Simulation summary

When C4H12Cu2F4N2O4 (C2/c) is calculated with r2SCAN+rVV10, the quadrupole coupling size (Cu) is 106 MHz and the highest NQR line (Cu) is 52.9 MHz. We ran r2SCAN on CoSbS (Pbca) and found that its bulk modulus is 116 GPa. We ran r2SCAN on Ga2SiO4F2 (Pnma) and found that its mean Bader basin volume (Ga) is 6.6 Å³, its mean Bader basin volume (Si) is 2.9 Å³, its mean Bader basin volume (O) is 13.2 Å³ and its mean Bader basin volume (F) is 11.9 Å³. We ran HSE06 on BiFe(BO3)2 (R-3, #148) and found that its sizes of the largest moments within atomic spheres (Fe) is 4.11 μB. When CaMn4Ge6 (I-42m) is calculated with r2SCAN, the states at the Fermi level is 0.33 per eV per atom. We ran r2SCAN on Ca7CrN6 (Pbcn) and found that its net magnetic moment is 0.0 μB per atom. We ran r2SCAN on Mo2Ru3Ga (P4/mmm, #123) and found that its field gradient Vzz (Mo) is 4.31 ×10²¹ V/m², its field gradient's asymmetry (Mo) is 0.00, its quadrupole coupling size (Mo) is 2.29 MHz, its highest NQR line (Mo) is 0.688 MHz, its field gradient Vzz (Ga) is -2.22 ×10²¹ V/m² and its field gradient's asymmetry (Ga) is 0.00. When Rh2O3 (Pbcn, #60) is calculated with r2SCAN with spin–orbit coupling, the valence spin splitting is 0.00 meV, the valence spin splitting coefficient α is 0.00 eV Å, the conduction spin splitting is 0.00 meV and the conduction spin splitting coefficient α is 0.00 eV Å. When CuSeO3 (P2_1/m, #11) is calculated with r2SCAN+rVV10, the mean electron effective mass is 3.50 electron masses. We ran r2SCAN on Pb3O(OH)2I2 (C2/m, #12) and found that its electron mass (at 5° from c) is 0.34 m_e, its electron mass (along b) is 0.37 m_e and its electron mass (at 5° from the normal to the bc plane) is 1.1 m_e. When Fr4KLiGa2F12 (R-3m) is calculated with r2SCAN, the mean Bader basin volume (Fr) is 37.5 Å³, the mean Bader basin volume (K) is 18.4 Å³, the mean Bader basin volume (Li) is 2.9 Å³, the mean Bader basin volume (Ga) is 6.5 Å³ and the mean Bader basin volume (F) is 15.1 Å³. We ran r2SCAN shifted to the HSE06 gap on α-PbF2 (Pnma, #62) and found that its refractive index at long wavelengths is 1.86, its electronic permittivity is 3.47, its refractive index at 589 nm is 1.90, its birefringence at long wavelengths is 0.015, its birefringence at 589 nm is 0.017 and its Abbe number is 35. Experimentally, it has a refractive index of 1.83 (orthorhombic, powder, average index). Experimentally, PbF2 (phase not stated) has an electronic permittivity of 3.08. We ran r2SCAN on Nb2FeB2 (Cmmm, #65) and found that its interband ε2 (0.5 eV) is 57, its interband ε2 (0.75 eV) is 46, its interband ε2 (1 eV) is 34, its interband ε2 (1.25 eV) is 27, its interband ε2 (1.5 eV) is 24 and its interband ε2 (2 eV) is 22. When Sr3Pd7Ag2 (R-3m) is calculated with r2SCAN, the states at the Fermi level is 0.35 per eV per atom. When Zr2Ni2Rh (P4/mbm) is calculated with r2SCAN, the volume is 16 Å³ per atom. We ran r2SCAN on Zr4ZnGaN2 (P-6m2, #187) and found that its mean Bader basin volume (Zr) is 14.3 Å³, its mean Bader basin volume (Zn) is 23.4 Å³, its mean Bader basin volume (Ga) is 23.8 Å³ and its mean Bader basin volume (N) is 12.4 Å³. We ran r2SCAN+U on Co2Nb2O7 (C2/m, #12) and found that its formation energy is -2.3 eV per atom. When Dy (R-3m) is calculated with r2SCAN, the states at the Fermi level per eV per atom of its element (Dy 5d) is 0.70. When Ti2Zn3 (I4/mmm, #139) is calculated with r2SCAN, the reflectance (450 nm) is 48 %, the reflectance (550 nm) is 49 %, the reflectance (633 nm) is 53 % and the reflectance (650 nm) is 54 %. When NiCoS4 (P2/m, #10) is calculated with r2SCAN+rVV10, the unscreened plasma energy of free electrons is 3.56 eV, the least unscreened plasma energy over polarisations is 2.80 eV, the lowest plasmon is 22.78 eV, the sunlight absorbed by an opaque piece is 46 %, the daylight through a 10 nm film is 23 % and the width of hyperbolic range is 0.00 eV. When Pd3Pt2Sb2 (C2/m, #12) is calculated with r2SCAN, the colour CIELAB (L*) is 79, the colour CIELAB (a*) is -1, the colour CIELAB (b*) is 2 and the colour CIELAB (C*) is 3. We ran r2SCAN on Tl4MnIn3S8 (R-3m, #166) and found that its formation energy is -0.7 eV per atom. When UCoH6 (R-3m, #166) is calculated with r2SCAN, the nearest neighbours (Co–H) is 1.53 Å and the nearest neighbours (U–H) is 2.42 Å. We ran r2SCAN on AgZnPS4 (I-4) and found that its elastic constant (C11) is 58.0 GPa, its elastic constant (C12) is 23.4 GPa, its elastic constant (C13) is 37.6 GPa, its elastic constant (C33) is 59.0 GPa, its elastic constant (C44) is 21.8 GPa and its elastic constant (C66) is 19.0 GPa.